Simulation summary

At the harmonic transition-state theory on RPBE//rev-vdW-DF2 level, BF(ads) → B(ads) + F(ads) on Mo(321) with 23.4 B atoms per nm² preadsorbed (simulation cell of 1.11 nm² in the surface plane) (remark: the layer has a lower arrangement that the search missed) shows a log₁₀ of the forward rate constant kf (s⁻¹) at 200 °C of 0.7, a log₁₀ of the forward rate constant kf (s⁻¹) at 300 °C of 2.7 and a log₁₀ of the forward rate constant kf (s⁻¹) at 400 °C of 4.2.